Calculated properties

## low-density amorphous InGaZnO₄ (5.24 g/cm³), Ga atom (bonded to 4 O; 2.99 Å from the defect) at interstitial H (charge -1; as a hydroxyl; nearest metals Zn at 2.5 Å, In at 2.7 Å, Zn at 2.7 Å, Ga at 3.0 Å and Zn at 3.2 Å)
r2SCAN meta-GGA results
remark: not checked against measurements; a learned potential made the glass; metals trap two of the electrons, and in HSE06 such forms are almost never as stable as charge +1; includes a lasting rearrangement of the glass; without the cell's charged background, about 0.2 eV higher per unit of positive charge; with the core hole its sign may differ
initial-state Ga 1s binding-energy shift (relative to its element's mean in the defect-free film): 0.19 eV
initial-state Ga 1s binding-energy shift (relative to the same atom without the defect): -0.01 eV